{"compound": "gaseous tBu-dad", "system": "name: 1,4-di-tert-butyl-1,4-diazabutadiene", "method": "ωB97M-V without VV10//ωB97X-D3(BJ)", "permanent dipole moment [D]": 0.00, "static electronic polarizability (αxx + αyy + αzz)/3 [Å³]": 22.3}
{"compound": "YPt2Si2", "space_group": "P4/nmm", "system": "r2SCAN structure", "method": "LAK + Boltzmann transport with a constant mean free path", "remark": "the same calculation in r2SCAN missed its lab check", "weak-field ordinary Hall coefficient at 295 K with the magnetic field along the a axis [×10⁻¹⁰ m³/C]": 0.837, "ordinary Hall coefficient R0 in the low-field limit (T = 295 K, H ∥ c, negative for electrons) [×10⁻¹⁰ m³/C]": 1.35, "directional mean of the ordinary Hall coefficient for ωcτ ≪ 1 at 295 K (RH < 0 for electrons) [×10⁻¹⁰ m³/C]": 1.01}
{"compound": "beta-gallium(III) oxide", "space_group": "C2/m", "system": "Al atom occupying a Ga lattice site paired with an O self-interstitial (Al_Ga–O_i), charge +1, spin 1/2, on the Ga site with 6 O at a mean 2.00 Å, about C1 symmetry, nucleus: Ga with 6 O at 1.91 to 2.09 Å, 2.91 Å from the atom with the most spin", "method": "DD-PBE0 on HSE06 geometries", "remark": "the isotropic part lacks core polarization", "⁶⁹Ga isotropic hyperfine coupling [MHz]": -19.5, "b(⁶⁹Ga) (axial hf term, A∥ = a + 2b) [MHz]": -0.12}
{"compound": "gas-phase dissociative ionization e⁻ + SnMe2I2 → SnMeI2⁺ + CH3 + 2 e⁻", "method": "ωB97M-V//ωB97X-D3(BJ)", "remark": "not checked against measurements", "reaction threshold energy from thermochemistry at 0 K [eV]": 10.10}
{"compound": "aqueous Si-N scission of SiF3-N(SiH3)2 (SiN cluster model) by 2 HF", "system": "3 further explicit waters, etchant at 1 mol/L, its parts already together, associative path", "method": "LC-ωPBE-D3(BJ)/SMD//B3LYP-D4", "remark": "this method missed its lab check; ωB97M-V's Si-N barriers are far below those from measured etch rates", "ΔG‡(25 °C, largest rise from reactants or any earlier minimum) [kJ/mol]": 42.6, "base-10 logarithm of the per-bond Eyring rate in s⁻¹ at 25 °C and a pre-associated etchant concentration of 1 mol L⁻¹": 5.3}
{"compound": "Au", "space_group": "Fm-3m", "system": "V on Au's site", "method": "r2SCAN + defect scattering theory", "remark": "may not be converged with the cell's size; spin-orbit coupling would change it", "Δρ0/c in the dilute limit [μΩ cm per at.%]": 7.71}
{"compound": "substitutional N on the O site in amorphous In-Zn-O (In:Zn = 1:2)", "system": "at an O site originally bonded to Zn at 1.96 Å, In at 2.22 Å, In at 2.23 Å, In at 2.26 Å", "method": "HSE06 (relaxed in HSE06)", "remark": "a learned potential made the glass; not checked against measurements, and a related check on crystals missed; one site in one model", "U_eff [eV]": -0.05}
{"compound": "cubic indium(III) oxide", "system": "Li atom occupying an In lattice site (Li_In), C2-symmetric In site, charge -2, no free-carrier scattering", "method": "r2SCAN + T-matrix and Boltzmann transport", "remark": "this method missed its lab check on dopants that give free carriers; the defect's scattering is probably a little low; the change in the bonds probably reaches beyond the atoms calculated; rough, as an atom is too loosely held to be harmonic", "critical defect concentration for a 10% drop in κL at 300 K [per cm³]": 4.4e+19, "critical defect concentration for a 50% drop in κL at 300 K [per cm³]": 7.3e+20}
{"compound": "TiAlN2", "space_group": "I41/amd", "system": "Ni migration by the vacancy mechanism, an ordered alloy, on N's site, paired with a vacancy of N", "method": "r2SCAN", "remark": "not checked against measurements", "solute–vacancy binding enthalpy at 0 K (positive when the pair is bound) [eV]": 1.06}
{"compound": "(2×2)-O_fcc/Ir(111) at θ_O = 0.25", "system": "C atom (bonded to H, 2 C and Ru; one of 7 alike) of intact adsorbed Ru(EtCp)2, coverage 0.98 per nm²", "method": "r2SCAN ΔSCF on r2SCAN+rVV10 geometries", "remark": "its lab check passed, but had no case like this; partly dissociated, with a bond stretched by over 18%; the hole is probably overscreened in this small cell", "EB(C 1s) (EF = 0, calibrated to one experimental line) [eV]": 285.00}
{"compound": "CH3C(CH)O on Al-terminated RuAl(100)", "method": "rev-vdW-DF2", "nearest surface Al distance from adsorbate C [Å]": 1.96, "nearest surface Al distance from adsorbate O [Å]": 1.78, "r(C–H) within the adsorbate [Å]": 1.10, "largest C-C bond length inside the adsorbate [Å]": 1.50, "r(C–O) within the adsorbate [Å]": 1.35}
{"compound": "bare NiSi(010), in the setting Pnma, whose b is the shortest axis", "system": "Cl atom (bonded to Si, and to Ni of the surface; one of 2 alike) of intact adsorbed SiHCl3, coverage 0.89 per nm²", "method": "RPBE ΔSCF on r2SCAN+rVV10 geometries", "remark": "not checked against measurements; the thin slab distorts; the surface is metastable, as it has a lower form; at best metastable, as a reacted form is lower", "Cl 2p3/2 CLS vs. Si-bonded Cl in gas-phase SiHCl3 (WF of the adsorbate-free surface added) [eV]": -3.42}
{"compound": "F/Si(100) at a coverage of 1.7 nm⁻² (substrate initially bare with p(2×2) buckled dimers)", "system": "recoil ejection of SiF from the surface, kick along the outward normal to the group SiF as a whole, which has 3 Si-Si bonds to the surface and whose Si lies 1.51 Å below the highest atom, 1.18 nm² cell at 0 K, one trajectory after a recoil of 8.285 eV", "method": "r2SCAN molecular dynamics", "perpendicular kinetic energy E⊥ of SiF at 9.08 fs [eV]": 7.31, "perpendicular kinetic energy E⊥ of SiF at 19.01 fs [eV]": 5.24, "perpendicular kinetic energy E⊥ of SiF at 30.87 fs [eV]": 3.51, "perpendicular kinetic energy E⊥ of SiF at 45.36 fs [eV]": 2.68, "perpendicular kinetic energy E⊥ of SiF at 61.03 fs [eV]": 2.11, "perpendicular kinetic energy E⊥ of SiF at 80.77 fs [eV]": 1.55}
{"compound": "Si–C bond cleavage in the SiC or SiCO cluster model Si(CH2SiH3)(OH)2-CH2SiH3 by HF in aqueous solution", "system": "3 further explicit waters, etchant at 1 mol/L, dissociative path", "method": "PBE0-D3(BJ)/SMD//B3LYP-D4", "remark": "this method missed its lab check; no saddle was found, so a constrained structure stands in for it", "TS3 free energy relative to infinitely separated reactants (Si–F bond-forming step with 3 H transfers, T = 25 °C) [kJ/mol]": 128.1}
{"compound": "adlayer of cod on Si-terminated IrSi(011) (axes b < a < c)", "system": "1.57 nm² cell, cod: 1,5-cyclooctadiene", "method": "rev-vdW-DF2", "remark": "at best metastable in rev-vdW-DF2; a forced packing, past saturation", "WF at 5.1 per nm² [eV]": 4.00, "q_Bader per adsorbate (average, 5.1 nm⁻²) [e]": -0.69}
{"compound": "free-standing Hf0.5Zr0.5O2 slab (parent phase: polar orthorhombic Pca21, orientation: (010), cation layers: 4)", "system": "polar axis c, Hf and Zr in alternate planes, in-plane lattice relaxed, with areas as cut, bare", "method": "r2SCAN+rVV10", "remark": "not checked against measurements", "mean d(M–O_2c) at the surface [Å]": 1.98, "average Bader charge on surface O atoms bonded to 2 cations [e]": -1.22, "mean d(M–O_4c) at the surface [Å]": 2.22, "average Bader charge on surface O atoms bonded to 4 cations [e]": -1.37}
{"compound": "OH-passivated 4H-SiC(0001) (one Si–OH bond per topmost Si)", "system": "MoOCl4 adsorbed, 0.98 nm² cell, gas at 10 Pa", "method": "transition-state theory on optB88-vdW//r2SCAN+rVV10", "remark": "not checked against measurements; an electron probably moves on adsorption; on the hexagonally stacked one of this polytype's two terraces", "log10 θeq of the intact molecule at 250 °C, neglecting reactions": -7.0}
{"compound": "single Ru adatom on the Co(0001) surface whose outermost layer is one-quarter Zn", "method": "transition-state theory on RPBE", "remark": "not checked against measurements; the added element's arrangement is assumed; the prefactor is assumed, and may be tenfold off", "exchange frequency per pathway with a surface atom at 25 °C [s⁻¹]": 2.5e-11, "exchange frequency per pathway with a surface atom at 100 °C [s⁻¹]": 1e-06, "exchange frequency per pathway with a surface atom at 250 °C [s⁻¹]": 0.18, "exchange frequency per pathway with a surface atom at 400 °C [s⁻¹]": 140}
{"compound": "lone yttrium atom on a free-standing one-layer 1T-TiS2 membrane with two S vacancies, one in each face and as near each other as possible", "system": "where it lands", "method": "r2SCAN+rVV10", "QTAIM charge of Y [e]": 1.92, "Hirshfeld spin population of Y, N↑ − N↓ [μ_B]": 0.01, "M_tot [μ_B]": 5, "minimum Y–S distance [Å]": 2.63, "minimum Y–Ti distance [Å]": 3.06}
{"compound": "the reaction SiCl2F* → SiCl2* + F* on Si-terminated Mo3Si(110)", "method": "optB88-vdW//rev-vdW-DF2", "remark": "not checked against measurements", "ΔEr (each adsorbed species calculated separately) [eV]": 0.35}
{"compound": "gas-phase dissociation PO(OMe)2⁻ → P(OMe)2⁻ + O", "method": "ωB97M-V//ωB97X-D3(BJ)", "remark": "not checked against measurements", "energy of dissociation at 0 K [eV]": 7.09}
{"compound": "the reaction Ru(acac)3* → Ru(acac)2* + acac* on Ru(0001)", "system": "acac: acetylacetonate", "method": "r2SCAN+rVV10//rev-vdW-DF2", "remark": "the same calculation in rev-vdW-DF2 missed its lab check; DFT didn't follow the whole path", "apparent activation energy relative to the gas-phase reactant [eV]": -3.43}
{"compound": "ZrN(100)-supported W_6 cluster (bare support)", "system": "lowest form found, unreacted with the surface", "method": "PBEsol", "remark": "the same calculation in r2SCAN+rVV10 missed its lab check", "average adatom–adatom binding energy per atom of the cluster, isolated-adatom reference (positive = attractive) [eV]": 2.16, "detachment energy of one atom to an isolated adatom [eV]": 2.50, "formation energy per atom with respect to bulk metal [eV]": 2.19, "mean adsorption energy per atom relative to free atoms (positive = exothermic) [eV]": 6.96, "energy cost of dividing into two surface-bound clusters with 4 and 2 atoms [eV]": 2.87, "energy cost of dividing into two surface-bound clusters with 3 and 3 atoms [eV]": 4.42}
{"compound": "bulk Ge (Fd-3m) containing C_Ge defects at a site fraction of 0.463% (2.0×10²⁰ cm⁻³)", "system": "periodic array of neutral dopants, at the undoped r2SCAN lattice, no spin-orbit coupling, conduction band edge taken at L", "method": "r2SCAN", "remark": "the same calculation in HSE06 missed its lab check; other states lie between the host-like edges; the band edge that is followed isn't the host's outermost in this method", "computed change in Eg with doping (host-like valence edge to host-like conduction edge) [eV]": -0.025}
{"compound": "molybdenum disilicide", "space_group": "I4/mmm", "system": "randomly distributed N interstitials, 3.2 per 100 lattice sites", "method": "PBEsol", "shortest N–N distance [Å]": 2.59, "minimum interatomic distance r_min for N-Mo pairs [Å]": 1.99, "minimum interatomic distance r_min for N-Si pairs [Å]": 1.76, "shortest Mo–Mo distance [Å]": 3.01, "minimum interatomic distance r_min for Mo-Si pairs [Å]": 2.40, "shortest Si–Si distance [Å]": 2.46}
{"compound": "tetragonal (P42/nmc) HfO2 with Y on 6.25% of the cation sites and compensating vacancies on 1.56% of the O sites", "system": "clamped to the polar phase's (111) plane at +2% biaxial strain, in its own lowest orientation, one quasi-random Hf30Y2O63 cell", "method": "r2SCAN", "remark": "not checked against measurements; the tetragonal cell is distorted, and is tetragonal only on average", "average ion-clamped dielectric constant ε∞": 4.62}
{"compound": "the gas-phase reaction [ZnMe(SMe)]2 → 2 ZnMe(SMe)", "method": "r2SCAN-D4//PBE0-D3(BJ)", "remark": "not checked against measurements", "ΔH_298K of dissociation [kJ/mol]": 106.4}
{"compound": "bond cleavage in CH3NCH* to yield CH3N* and CH* on the Si-terminated HfSi(210) slab (bulk cell with b < c < a)", "method": "RPBE//rev-vdW-DF2", "reaction barrier measured from the adsorbed reactant [eV]": 1.08}
{"compound": "Si0.5Ge0.5(100), with OH on each dimer's Si and H on its Ge, on alternate sides of the row", "system": "reaction Ge-H* + BuSH → Ge-SBu* + H2 (BuSH = butanethiol), 1.22 nm² cell", "method": "r2SCAN+rVV10", "remark": "this method missed its lab check on barriers; one random arrangement of the alloy", "activation barrier from the adsorbed state [eV]": 1.64, "ΔETS (vs. separated reactants) [eV]": 0.95}
{"compound": "MoCl5 adsorbed on Mo(110) precovered with 7.1 CH3 per nm²", "system": "1.12 nm² cell", "method": "rev-vdW-DF2", "remark": "this method missed its lab check on clean surfaces; the layer rearranges into a higher form than its reference, and a lower one may exist", "adsorption energy (negative values indicate binding) [eV]": -2.10}
{"compound": "amorphous indium zinc oxide with an atomic In:Zn ratio of 1:3", "system": "Zn atom (bonded to 4 O; 2.53 Å from the defect) at interstitial H (charge +1; as a hydroxyl; nearest metals Zn at 2.5 Å, Zn at 2.5 Å, Zn at 2.6 Å, Zn at 2.6 Å and Zn at 2.6 Å)", "method": "r2SCAN", "remark": "such values missed their lab check; a learned potential made the glass; includes a lasting rearrangement of the glass", "⁶⁷Zn quadrupole coupling C_Q (eQV_zz/h) [MHz]": 9.1, "electric-field-gradient (EFG) asymmetry η": 0.76}
{"compound": "α-quartz silica", "space_group": "P3221", "system": "F atom occupying an O lattice site (F_O), net spin 1 μB at charge 0 and 0 μB at charge -1, in a metastable form at charge -1", "method": "r2SCAN", "remark": "one charge is never the lowest (negative U); such values missed their lab check", "relaxation energy in charge state 0, from the equilibrium geometry of charge state -1 [eV]": 1.55, "Huang–Rhys factor on the q = 0 potential energy surface, starting from the q = -1 structure": 38, "effective phonon frequency ħΩ for charge state 0 in the 0/-1 configuration coordinate diagram [meV]": 35, "relaxation energy in charge state -1, from the equilibrium geometry of charge state 0 [eV]": 1.49, "Huang–Rhys factor on the q = -1 potential energy surface, starting from the q = 0 structure": 33, "effective phonon frequency ħΩ for charge state -1 in the 0/-1 configuration coordinate diagram [meV]": 38}